Computed values

Y2O3(111) (bixbyite, clean surface) was studied in r2SCAN ΔSCF on r2SCAN+rVV10 geometries (remark: its lab check passed, but had no case like this; its calibration, in a metal, may not carry over), where its core-level Y 3d5/2 binding energy (interior line, about 4 Å deep, from the vacuum level, calibrated to one measured line) equals 160.76 eV.